Calculated properties

PBEsol predicts that PtPd2In intermetallic [P4/mmm] has a ΔE_f of -0.4 eV/atom. PBEsol gives C7Si [P-4m2] a ΔE_f of 0.3 eV/atom. MACE-MPA-0 (machine-learned potential) predicts that NiCu4In3 intermetallic [P3m1] (remark: doubtful: it relaxed to a cell whose proportions differ from the given one's by over 8%) has a ΔE_f of 0.3 eV/atom. rVV10 gives C56H62Ge2 [P-1] a ΔE_f of -0.1 eV/atom. OFR2 gives tungsten tantalum telluride (WTaTe4) [Cmm2] (remark: doubtful: it includes the strain energy of another functional's geometry) a ΔE_f of -0.2 eV/atom. r2SCAN+rVV10 predicts that sodium lithium tin chloride (NaLiSn4Cl10) [I422] (remark: doubtful: it includes the strain energy of another functional's geometry) has a ΔE_f of -1.4 eV/atom. PBEsol predicts that Cu6SbSn [P-6m2] has a ΔE_f of 0.0 eV/atom. r2SCAN gives TiAsO4F [C2/m] a ΔE_f of -2.4 eV/atom.